Calculations on Mo<sub>2</sub>ZrN<sub>3</sub> [Immm] with WC yield an average volume per atom of 10.6 A^3/atom.
With DFT (PBE), we obtain for SiSn [Cm] an average volume per atom of 27.5 A^3/atom.